Calculated properties

Zr4Cu4SiGe3As4 (space group I-42m) was studied in hybrid DFT (HSE06) (remark: doubtful: it includes the strain energy of another functional's geometry), where its formation energy equals -0.72 eV per atom.
Within DFT (r2SCAN), V₈AlGe₂(001) surface (space group No. 12) (16.8 Å thick layer) is found to have a calculated energy band gap of 0.00 eV.
Within DFT-LDA, Se substituting for Sb (site 1 of 3) in In8P5Sb3 (space group P1) (1 in 6) is found to have a calculated electronic gap between occupied and empty levels of 0.000 eV.
Within SevenNet-0 (machine-learned potential), AgSnZnMnSe₄ (space group No. 5) is found to have a volume of 27.3 Å³/atom.
A barium atom occupying a strontium lattice site (Ba_Sr) in tetragonal SrTiO₃ (space group No. 140) (on 1 of 8 sublattice sites) was studied in hybrid DFT (HSE06) (remark: doubtful: it includes the strain energy of another functional's geometry), where its ΔE_sub equals 0.29 eV.
The (11-20) surface of InGaZnO4 (space group R3m) (6.6 Å film) was studied in DFT (PBEsol), where its electron affinity χ equals 4.79 eV.
A (101)-cut slab of RhAu₄ (~10 Å thick ({531} of the parent cubic lattice)) was studied in DFT (r2SCAN), where its work function equals 5.31 eV.
Within hybrid DFT (HSE06), Mg₂NbPd₃(101) surface (space group No. 123) (14.1 Å thick layer) is found to have a calculated energy band gap of 0.00 eV.